compound, symmetry, system, theory, remark, result
gas-phase dissociative ionization e⁻ + TeHMe → TeH⁺ + CH3 + 2 e⁻, -, -, PBE0-D3(BJ)//ωB97X-D3(BJ), not checked against measurements, reaction threshold energy from thermochemistry at 0 K 11.26 eV
GeSi3, P-4m2, "Sr at the Si position (Sr_Si), ordered alloy, Wyckoff 2g, site coordination 2 Si + 2 Ge, d_avg = 2.38 Å", G0W0@r2SCAN + r2SCAN relaxation energies, a charge may not be stable; not converged with the cell's size; not checked against measurements, charge-state transition level (0/−1) referenced to the VBM 0.77 eV; charge-state transition level (−1/−2) referenced to the VBM 1.01 eV